DFT results

formula & space group & system & method & remark & result \\
\hline
silyl-transfer reaction AlF$_{3}$ + SiH$_{4}$ → Al(SiH$_{3}$)F$_{2}$ + HF in the gas phase & - & - & ωB97X-D3(BJ) & - & ΔS‡ (298 K, 1 bar, singlet path, vs. separated reactants) -119.6 J/(mol K); zero-point energy correction to the activation enthalpy from separated reactants (singlet pathway) -1.1 kJ/mol \\
surface reaction CH$_{2}$C_ads → CHC_ads + H_ads on single-crystal Mo(321) & - & - & RPBE//rev-vdW-DF2 & - & activation energy from the adsorbed reactant 0.49 eV \\
gaseous [(AlMe2Cl)2]⁻ & - & doublet, rearranged, anion of: chlorodimethylaluminium dimer & ωB97X-D3(BJ) & - & Hirshfeld charge per Al atom 0.35 e; Hirshfeld charge per Cl atom -0.32 e; Hirshfeld spin population per Al atom 0.33; Hirshfeld spin population per Cl atom 0.05 \\
hexagonal boron nitride & - & Fe interstitial & DD-RSH-CAM & a lower state may be missing; less sure for a partly filled d or f shell; this method missed its lab check & transition level ε(2+/1+) measured from the VBM 2.49 eV; transition level ε(2+/1+) measured down from the CBM 4.24 eV; transition level ε(1+/0) measured from the VBM 4.97 eV; transition level ε(1+/0) measured down from the CBM 1.76 eV; transition level ε(0/1-) measured from the VBM 6.51 eV; transition level ε(0/1-) measured down from the CBM 0.22 eV \\
Ir(111) (clean surface) & - & O atom (in CO; bonded to C; one of 2 alike) of reacted W(CO)6 (split into C4O4W (on Ir) and 2 × CO (on Ir)), surface coverage 0.98 nm⁻² & RPBE ΔSCF on r2SCAN+rVV10 geometries & its lab check passed, but had no case like this; other products may be lower & O 1s binding energy (referenced to the Fermi level, calibrated to one measured line) 532.02 eV \\
(NH$_{2}$ + H)/AlN(10-10) at a coverage of one NH$_{2}$ on each surface Al and one H on each surface N & - & reaction N-AlMeCl* + H → N-AlCl(CH2)* + H2 (hydrogen abstraction by a radical; following N-H* + AlMe2Cl → N-AlMeCl* + CH4; the grafted Al is bonded to one N and one NH2 of the surface), slab area 0.93 nm² per cell & r2SCAN+rVV10 & no other adsorption site was searched & zero-point energy correction to the adsorption energy before reaction 0.07 eV \\
EtCOOH adsorbed on fluorinated α-Al2O3(0001), with 15.3 bridging F per nm² & - & not dissociated, surface concentration 0.73E14 cm-2 & r2SCAN+rVV10 & - & shortest non-bonded adsorbate O to surface Al distance 3.29 angstrom \\
surface reaction SiCl$_{2}$CH$_{3}$(a) → CH$_{3}$(a) + SiCl$_{2}$(a) over Si-terminated IrSi(011) (axes b < a < c) & - & - & r2SCAN+rVV10//rev-vdW-DF2 & not checked against measurements & reaction energy at infinite separation of the adsorbed species -0.47 eV \\
single W atom adsorbed on a suspended 2H-MoSe$_{2}$ monolayer & - & - & HSE06 & the same atoms are lower as another defect; such sites, shapes and spins missed their lab check & total spin moment, charge state +2 0.0 μ_B; nearest-neighbor W–Mo distance in charge state +2 2.33 angstrom; vertical height of W above the outermost atomic layer of the monolayer, charge state +2 0.09 angstrom; q$_{Bader}$(W), charge state +2 0.85 e; total spin moment, charge state +1 1 μ_B; nearest-neighbor W–Mo distance in charge state +1 2.32 angstrom \\
2-atom iridium cluster supported on bare β-Si$_{3}$N$_{4}$(0001) & - & lowest-energy structure found, unreacted with the surface & r2SCAN+rVV10 & this method missed its lab check; the surface is metastable, as it has a lower form & average adatom–adatom binding energy per atom of the cluster, isolated-adatom reference (positive = attractive) 0.38 eV; ΔE for detaching one adatom to infinite separation on the surface 0.75 eV; ΔE per atom relative to bulk metal 1.19 eV; E$_{b}$ = (E$_{slab}$ + n E$_{atom}$ − E$_{cluster}$/slab)/n 6.38 eV \\
molybdenum disilicide & I4/mmm & free-standing 1.13 nm thick (110) film, slab of 5 atomic layers, ordered H adlayer (5.6 atoms/nm²) on the top surface & r2SCAN & - & optimized spacing between layers 1 and 2, counted from the top surface 2.254 angstrom; optimized spacing between layers 2 and 3, counted from the top surface 2.271 angstrom; optimized spacing between layers 3 and 4, counted from the top surface 2.269 angstrom \\
gaseous SnBr2I⁺ & - & singlet, cation of: dibromoiodotin & ωB97X-D3(BJ) & - & ω$_{harm}$ (mode 1 of 6, numbered by increasing wavenumber) 61 cm⁻¹; ω$_{harm}$ (mode 2 of 6, numbered by increasing wavenumber) 71 cm⁻¹; ω$_{harm}$ (mode 3 of 6, numbered by increasing wavenumber) 81 cm⁻¹; ω$_{harm}$ (mode 4 of 6, numbered by increasing wavenumber) 219 cm⁻¹; ω$_{harm}$ (mode 5 of 6, numbered by increasing wavenumber) 323 cm⁻¹; ω$_{harm}$ (mode 6 of 6, numbered by increasing wavenumber) 340 cm⁻¹ \\